When a single N-for-O substitution in an amorphous InGaZnO4 model obtained by cooling at 3 K ps⁻¹ (O position with an original first shell of Ga at 1.87 Å, Zn at 2.06 Å and In at 2.12 Å, EC − EF = 0, w.r.t. ½N2 and ½O2) is calculated with r2SCAN meta-GGA (remark: a learned potential made the glass; not checked against measurements, and a related check on crystals missed; a single hole may be bound too weakly; one site in one model), the formation energy in charge state 0 is 4.43 eV.

When B on Ga's site next to O on N's site in wurtzite GaN [P63mc] (charge +1, atom: B with 3 N at 1.53 to 1.54 Å, part of the defect) is calculated with r²SCAN ΔSCF (remark: such values missed their lab check, which had only other elements), the B 1s binding energy minus that of boron substituting for gallium in charge state 0 is 0.44 eV, the initial-state contribution to the B 1s core-level shift relative to substitutional B on the Ga site in charge state 0 is 0.37 eV and the core-hole screening contribution to the B 1s binding-energy shift with respect to substitutional B_Ga with charge 0 is 0.07 eV.

When [Hf(C3H2O4)(OH)3(H2O)]− in water (distorted octahedral, singlet, ligand bound by 2 carboxyl O; ligand, in any protonation state: malonate) is calculated with B3LYP-D4/C-PCM with no outer waters, the shortest Hf–O bond distance to the ligand's carboxyl O is 2.161 angstrom, the Hf–O(ligand carboxyl) bond length (max.) is 2.166 angstrom, the shortest Hf–O(hydroxo) bond distance is 2.014 angstrom, the length of the longest hafnium–hydroxide bond is 2.024 angstrom and the d(Hf–OH2) is 2.368 angstrom.

We ran rev-vdW-DF2 on CH3C(CH)OH* on Ru(10-11) and found that its sum of net atomic Bader charges over the adsorbate is -0.48 e, its Δφ on adsorption at 0.93 nm² per adsorbate is -0.67 eV and its ω_max of the adsorbate (harmonic) is 3345 cm⁻¹.

We ran r2SCAN meta-GGA on an asymmetric Σ3 (77-5)/(-1 -1 11) [1-10] tilt boundary in diamond-cubic silicon (remark: a lower structure may exist; may depend on the cell's size) and found that its radius of the largest interstitial hole, to the nearest nucleus is 3.12 angstrom.

We ran ωB97X-D3(BJ) on gaseous Sn(NH2)⁻ (triplet, anion of: amidotin) and found that its harmonic vibrational wavenumber (mode 1 of 6, in increasing order) is 456 cm⁻¹, its harmonic vibrational wavenumber (mode 2 of 6, in increasing order) is 544 cm⁻¹, its harmonic vibrational wavenumber (mode 3 of 6, in increasing order) is 688 cm⁻¹, its harmonic vibrational wavenumber (mode 4 of 6, in increasing order) is 1553 cm⁻¹, its harmonic vibrational wavenumber (mode 5 of 6, in increasing order) is 3495 cm⁻¹ and its harmonic vibrational wavenumber (mode 6 of 6, in increasing order) is 3583 cm⁻¹.

We ran transition-state theory on r²SCAN-D4//PBE0-D3(BJ) on the gas-phase reaction Cd(NEtMe)2 → CdH(NEtMe) + MeN=CHMe (remark: not checked against measurements) and found that its log10 k∞ (s⁻¹) at 200 °C is -4.6, its log10 k∞ (s⁻¹) at 300 °C is -1.5 and its log10 k∞ (s⁻¹) at 400 °C is 0.7.

When a Ga-for-Sb substitution in tellurantimony (antimony telluride) (chemical potentials referenced to the elemental phases) is calculated with HSE06 hybrid DFT (remark: an unsure finite-size correction; not checked against measurements), the defect formation enthalpy with the Fermi energy at midgap is -0.27 eV, the favored charge state for the Fermi level at the gap center is -2 e, the ΔEf(q = 0) with the Fermi energy at the VBM is -0.08 eV, the ΔEf(q = -1) with the Fermi energy at the VBM is 0.04 eV and the ΔEf(q = -2) with the Fermi energy at the VBM is 0.16 eV.